crystal	symmetry	system	theory	remark	result
NaLiBe2P2	P-3m1	Al substituting for Be, 1 in 8	HSE12	doubtful	total spin magnetic moment of the cell 0.000 μ_B; largest atomic spin magnetic moment 0.000 μ_B
beta-selenium(IV) oxide	Pmc2₁	iron on the selenium site (site 1 of 2), dopant: Fe, 25%	DFT (r2SCAN)	-	total spin magnetic moment of the cell 4 μ_B; largest atomic spin magnetic moment 2.970 μ_B
SrNi₂As₂O₈	R-3	nitrogen on the oxygen site (4-fold site), on 1 of 32 sublattice sites	DFT (r2SCAN)	-	total spin magnetic moment of the cell 17 μ_B; largest atomic spin magnetic moment 1.690 μ_B
Cs₃MnO₃	P1	strontium on the cesium site (5-fold site), on 1 of 12 sublattice sites	DFT-PBEsol	doubtful: the moment doesn't fit the electron count, so bands are partly filled on this k-mesh	total spin magnetic moment of the cell 0.896 μ_B; largest atomic spin magnetic moment 2.986 μ_B
cubic spinel zinc gallate	-	rhodium on the zinc site, on 1 of 4 sublattice sites	PBEsol+SOC	-	total spin magnetic moment of the cell 2.984 μ_B; largest atomic spin magnetic moment 2.096 μ_B; largest orbital moment magnitude on any atom 0.297 μ_B
hexagonal gallium sesquisulfide	-	bismuth on the sulfur site (site 3 of 3), on 1 of 18 sublattice sites	MS-PBEl	-	total spin magnetic moment of the cell 1 μ_B; largest atomic spin magnetic moment 0.363 μ_B
ZrOTe	P4/nmm	iodine on the tellurium site, on 1 of 8 sublattice sites	DFT (r2SCAN)	doubtful	total spin magnetic moment of the cell 0.091 μ_B; largest atomic spin magnetic moment 0.017 μ_B
Mn₆ZnGeN₂	P4/mmm	magnesium on the zinc site, on 1 of 4 sublattice sites	HSE12s	-	total spin magnetic moment of the cell 100.2 μ_B; largest atomic spin magnetic moment 4.020 μ_B
LiNbO3-type zinc metagermanate	R3c	gold on the zinc site, on 1 of 8 sublattice sites	mTASK	-	total spin magnetic moment of the cell 1 μ_B; largest atomic spin magnetic moment 0.547 μ_B
La3SbO3	C2/m	Ge substituting for Sb, 25% Ge	r2SCAN+D3(BJ)-ATM	doubtful	total spin magnetic moment of the cell 0.333 μ_B; largest atomic spin magnetic moment 0.117 μ_B
ordered Mg₀.₅Cd₀.₅Te	Pmc2₁	bismuth on the magnesium site, on 1 of 8 sublattice sites	WC	-	total spin magnetic moment of the cell 1 μ_B; largest atomic spin magnetic moment 0.580 μ_B
Al₂SiO₅	Pnnm	arsenic on the silicon site, on 1 of 4 sublattice sites	DFT-PBEsol	-	total spin magnetic moment of the cell 1 μ_B; largest atomic spin magnetic moment 0.185 μ_B
Ag₂FeSiS₄	Pc	bismuth on the silicon site, on 1 of 4 sublattice sites	DFT (r2SCAN)	-	total spin magnetic moment of the cell 17 μ_B; largest atomic spin magnetic moment 3.498 μ_B
U3Pd3Sb4	I-43d	Si substituting for Sb, 6.25% Si	DFT-PBEsol	-	total spin magnetic moment of the cell 23 μ_B; largest atomic spin magnetic moment 1.921 μ_B
Tl₂Se₂O₅	P1	neutral vacancy on the thallium sublattice (5-fold site), 27 atoms per supercell	DFT (r2SCAN)	-	total spin magnetic moment of the cell 1 μ_B; largest atomic spin magnetic moment 0.252 μ_B
BaSr₂S₃	P-3m1	neutral vacancy on the strontium sublattice, 24 atoms per supercell	DFT-PBEsol	doubtful: the moment doesn't fit the electron count, so bands are partly filled on this k-mesh	total spin magnetic moment of the cell 1.667 μ_B; largest atomic spin magnetic moment 0.214 μ_B
calcium indate (CaIn₂O₄)	Cmcm	neutral vacancy on the calcium sublattice, 28 atoms per supercell	TASK	-	total spin magnetic moment of the cell 2 μ_B; largest atomic spin magnetic moment 0.548 μ_B
potassium hexafluoronickelate (K₂NiF₆)	Fm-3m	neutral vacancy on the fluorine sublattice, 36 atoms per supercell	r2SCAN+rVV10	-	total spin magnetic moment of the cell 1 μ_B; largest atomic spin magnetic moment 0.799 μ_B
Ba₂UCu₂Se₅	C2/m	phosphorus on the selenium site (site 3 of 3), on 1 of 15 sublattice sites	DFT (r2SCAN)	-	total spin magnetic moment of the cell 5 μ_B; largest atomic spin magnetic moment 2.050 μ_B
ordered LiCl₀.₇₅Br₀.₂₅	Pm-3m	magnesium on the lithium site (next to 6 Cl), on 1 of 32 sublattice sites	DFT (LDA)	-	total spin magnetic moment of the cell 1 μ_B; largest atomic spin magnetic moment 0.200 μ_B
RhCoNi₄Al₆	Pmm2	neutral cobalt antisite on the aluminum site (next to 6 Al, 2 Co, 4 Ni and 2 Rh), 24 atoms per supercell	DFT-PBEsol	doubtful	total spin magnetic moment of the cell 2.921 μ_B
Ga2Al3As5	Cm	neutral As vacancy (site 1 of 5), 30-atom cell	DFT (r2SCAN)	doubtful	total spin magnetic moment of the cell 0.333 μ_B; largest atomic spin magnetic moment 0.049 μ_B
SrCuTaS₄	P2₁/m	magnesium on the copper site, on 1 of 4 sublattice sites	optB88-vdW	-	total spin magnetic moment of the cell 0.999 μ_B; largest atomic spin magnetic moment 0.437 μ_B
LiBaBO₃	P2₁/c	germanium on the boron site, on 1 of 8 sublattice sites	DFT (r2SCAN)	doubtful: the cell isn't fully relaxed	total spin magnetic moment of the cell 1 μ_B; largest atomic spin magnetic moment 0.128 μ_B